orthorhombic NbRu4Co3 [Cmm2, no. 35], under 1.5 GPa pressure by TASK => density of states within about 0.2 eV of the Fermi level 0.990 states/eV per atom, spin polarisation near the Fermi level -11.91 %, largest spin moment on one atom 1.575 μB
trigonal RuNi2Al3 [P-3m1, no. 164], +1.5% (11-20) biaxial strain, out-of-plane dimension fixed by GGA-PBEsol => density of states within about 0.2 eV of the Fermi level 0.525 states/eV per atom, energy relative to the unstrained cell 7.235 meV/atom, mean in-plane stress, positive in tension 6.012 GPa
orthorhombic Ti3C2N [Immm, no. 71], under 3 GPa pressure by GGA-PBEsol => density of states within about 0.2 eV of the Fermi level 0.259 states/eV per atom
rhombohedral Cd2Ga2O5 [R3m, no. 160], cell parameters taken from Cd2In2O5 by LDA => density of states within about 0.2 eV of the Fermi level 0.372 states/eV per atom
orthorhombic Ca2ZnCuO4 [Cmmm, no. 65] by TPSS => density of states within about 0.2 eV of the Fermi level 0.081 states/eV per atom
NpPSe [P4/nmm] by r²SCAN => density of states within about 0.2 eV of the Fermi level 0.630 states/eV per atom, spin polarisation near the Fermi level 80.57 %, largest spin moment on one atom 3.488 μB
orthorhombic Mn5Ga [Cmmm, no. 65], +1% (001) biaxial strain, out-of-plane dimension fixed by r²SCAN (remark: doubtful) => density of states within about 0.2 eV of the Fermi level 0.851 states/eV per atom, spin polarisation near the Fermi level 22.27 %, largest spin moment on one atom 3.182 μB
rhombohedral AgInSb [R3m, no. 160] by LDA => density of states within about 0.2 eV of the Fermi level 0.391 states/eV per atom, mean Fermi velocity 10.36 10⁵ m/s
rhombohedral Nb2Co3Cu [R-3m, no. 166], (10-10) in-plane biaxial strain of -1% by WC => density of states within about 0.2 eV of the Fermi level 1.327 states/eV per atom
orthorhombic ordered Ta1.5Nb1.5Pt [Pmm2, no. 25] by GGA-PBEsol => density of states within about 0.2 eV of the Fermi level 1.181 states/eV per atom, shear modulus (Hill average) 97.02 GPa, Young's modulus (Hill average) 255.6 GPa, Poisson's ratio (Hill average) 0.317, longitudinal speed of sound in a polycrystal 4.936 km/s, transverse speed of sound in a polycrystal 2.554 km/s
orthorhombic ScTa3B4 [Pmm2, no. 25] by GGA-PBEsol => density of states within about 0.2 eV of the Fermi level 0.407 states/eV per atom
Sc4Fe2O [I4/mmm] by GGA-PBEsol => density of states within about 0.2 eV of the Fermi level 1.129 states/eV per atom, spin polarisation near the Fermi level -49.02 %, largest spin moment on one atom 1.438 μB
monoclinic HfZrS3 [C2/m, no. 12] by r²SCAN => density of states within about 0.2 eV of the Fermi level 0.443 states/eV per atom
tetragonal SrPtSn3 [I4mm, no. 107] by LDA => density of states within about 0.2 eV of the Fermi level 0.348 states/eV per atom
MnFeAu4Zn2 [P4/mmm] by r²SCAN => density of states within about 0.2 eV of the Fermi level 0.392 states/eV per atom, spin polarisation near the Fermi level -33.03 %, largest spin moment on one atom 4.160 μB
tetragonal HfNbMn2 [P4/mmm, no. 123] by GGA-PBEsol => density of states within about 0.2 eV of the Fermi level 0.800 states/eV per atom, mean Fermi velocity 3.661 10⁵ m/s, spin polarisation near the Fermi level -14.17 %, largest spin moment on one atom 0.261 μB